bare Cu(111), ordered monolayer of the thiol C6HF5S (R-SH → RS* + ½ H2, R = pentafluorophenyl), 3.04 molecules per nm², 1 per cell by BEEF-vdW on rev-vdW-DF2 geometries (remark: not checked against measurements; without the metal adatoms that real thiolates bind) → reaction energy per molecule relative to the uncoated surface and gas-phase molecules (negative = favorable) -1.04 eV